First-principles data

Crystal, Case, Functional, Remark, Mean cation–OH bond distance for 3-fold coordinated OH at the surface [angstrom], Average Bader charge per surface OH group with 3 cation neighbors [e], Mean cation–H2O bond distance for 1-fold coordinated H2O at the surface [angstrom], Mean Bader charge qB of surface H2O ligands bound to 1 metal centre [e]
"substrate-free HfO2 film 8 cation layers thick, cut parallel to the (112) plane of the tetragonal P42/nmc crystal", "Miller indices referred to a 3.6 × 3.6 × 5.2 Å cell, 3 HCl adsorbed per 36 Å² surface cell on each side", r2SCAN+rVV10, not checked against measurements; it may have no barrier to the lower form; only metastable, 2.26, -0.69, 2.15, 0.01